First-principles data

| Formula | Symmetry | Functional | E_f [eV/atom] |
|---|---|---|---|
| NbWS3Cl | P3m1, No. 156 | HSE06+D3 | -1.14 |
| RePt | Pmma, No. 51 | r2SCAN | -0.07 |
| Mg47Zn6SnN36 | Cm | r2SCAN | -0.74 |
| Ba16AgHf3O24 | P-1, No. 2 | r2SCAN0 | -2.86 |